DFT results

| formula | space group | case | method | remark | result |
|---|---|---|---|---|---|
| orthorhombic TiSi₂ | Fddd | Mg randomly substituted for Ti, defect-to-lattice-site ratio 6.2:100, corresponding to 19% of the titanium positions | DFT-PBEsol | - | atomic RMSD from ideal lattice sites 0.08 Å; largest eigenvalue of the strain tensor relative to the volume-matched perfect crystal, in any cell, accurate to within 2 points 0.6 % |
| hydroxylated anatase-phase TiO₂ (001), terminal OH site density 4.7 per nm² | - | reaction OH* + tBuOH → OtBu* + H2O (surface group's replacement), 1.28 nm² slab cell | RPBE//r²SCAN+rVV10 | not checked against measurements | E_a from the adsorbed state 1.04 eV; E_TS relative to separated reactants 0.76 eV; reverse activation barrier measured from the adsorbed final state 0.17 eV; overall reaction barrier, maximum energy rise from any state to a subsequent state, including product desorption 1.04 eV |
| dissociation of adsorbed CH₃CH₂I into adsorbed CH₂CH₂I and H on the Ru(0001) surface precovered with 1.9 MeCp ligands per nm² | - | simulation cell of 1.59 nm² in the surface plane | rev-vdW-DF2 | the saddle is mainly another motion than the bond's breaking; further bonds break past the saddle | length of the breaking C-H bond in the transition state 1.15 Å; magnitude of the TS imaginary frequency with the slab atoms held fixed 75 cm-1; net Bader charge of the adsorbate at the transition state -0.11 e; ΔZPE‡ (forward) -0.08 eV |
| OH-terminated α-cristobalite SiO₂(101) with 4.9 single Si-OH groups per nm² | - | band of the skeletal bend at CH bonded to two C and Zr (the lower in wavenumber of 2 such; 2 modes per cell) at the reacting site after the step O-SiMe3* + ZrCp(NMe2)3 → O-Zr(C5H5)(NMe2)2* + SiMe3(NMe2) (earlier: SiMe3(NMe2) binds at O-H and loses NMe2 as HNMe2), lateral cell size 1.6 nm² | rev-vdW-DF2 | such values missed their lab check in r2SCAN+rVV10; the product may have lower forms | harmonic band position averaged over modes with intensities as weights 605 cm-1 |
| monoclinic HfO₂ | P2₁/c | Y_Hf–Cuᵢ pair, charge -1, spin 1/2, about C1 symmetry, nucleus: O with 4 Hf at 2.10 to 2.32 Å and 1 Cu at 2.19 Å, 2.19 Å from the atom with the most spin | DFT-HSE06 | this charge is never the stable one | net p-electron spin within the atom's projector augmented-wave sphere 0.047 electrons |
| F on O's site in amorphous InGaZnO4 of low density (5.53 g/cm³) | - | at an O site originally bonded to Ga at 1.90 Å, In at 2.25 Å, In at 2.25 Å, In at 2.32 Å | HISS | a learned potential made the glass; not checked against measurements; one site in one model | Fermi level, counted upwards from the conduction band minimum, at which the ion takes two electrons and parts into a neutral O vacancy and a distant ion (charge +1) -0.78 eV |
| m-HfO₂(010) clad between Pt(111) electrode layers | - | O atom (bonded to 3 Hf at 2.03 to 2.16 Å; 0.5 Å from the defect's centre; 3.7 Å into the monoclinic HfO2(010) from the electrode's outer plane) at an O vacancy (4.1 Å into the monoclinic HfO2(010) from the electrode's outer plane) in a stack | r²SCAN ΔSCF | atoms' shifts narrowly missed their lab check; one small model of the interface; atoms move off their sites; the defect has rebonded away from its first site; the oxide's binding energies are probably too high | Fermi-level-referenced O 1s binding energy (calibrated with one measured line) 530.31 eV |
| bare GaN(10-10) | - | surface N atom (bonded to H and 3 Ga; level with the adsorbate-free surface's top heavy atom) beside the adsorbed product of the step H2 → H* + H* (H2 dissociates at a bond to H), coverage 1.01 per nm² | r²SCAN ΔSCF on r²SCAN+rVV10 geometries | its lab check passed, but had no case like this; the product may have lower forms | N 1s binding energy (referenced to the vacuum level of the adsorbate-free surface, calibrated to one measured line) 402.67 eV; N 1s chemical shift referenced to the substrate's own N 1s line 0.88 eV; N 1s initial-state shift vs. the substrate line 0.12 eV; N 1s final-state shift vs. the substrate line 0.76 eV |
| H interstitial defect near the Si₃N₄–GaN(11̄00) interface | - | site in a-Si₃N₄ at 4.6 Å from interface no. 2, bound to 1 N in the +1 state and to 1 Si in the -1 state | DFT-HSE06 | one site in one model; one charge is only metastable; this method missed its lab check; includes rebonding | mass-weighted distortion ΔQ (+1/-1) 4.8 amu^½ Å |
| baddeleyite (ZrO₂) | - | C_O–Ti_Zr pair, charge -2, on the O site with 4 Zr at 2.15 to 2.27 Å, atom: C with 1 Ti at 1.90 Å and 3 Zr at 2.17 to 2.22 Å, part of the defect | r²SCAN ΔSCF | such values missed their lab check | initial-state C 1s binding-energy shift with respect to the C interstitial with charge +4 -9.94 eV |
| ordered Hf₀.₅Zr₀.₅O₂ | Pc | Sb_Hf, μ_tot(q = 0) = 1 μB, μ_tot(q = -1) = 0 μB | DFT-HSE06 | one charge is never the lowest (negative U); the host also self-traps holes; such energies were too low in their lab check | vertical PL energy, valence band hole captured by the defect at q = -1 1.77 eV; vertical optical ionization energy, hole to the valence band, initial charge state 0 4.09 eV |
| beta-Si₃N₄ | - | B_Si–Mg_Si pair, charge -2, spin 1/2, about Cs symmetry, nucleus: Mg with 4 N at 1.93 to 2.00 Å, part of the defect, 2.0 Å from the atom with the most spin | PBEsol on HSE06 geometries | - | ²⁵Mg quadrupolar coupling constant C_Q -5.45 MHz; N↑ − N↓ in the atom's Voronoi cell 0.000 electrons |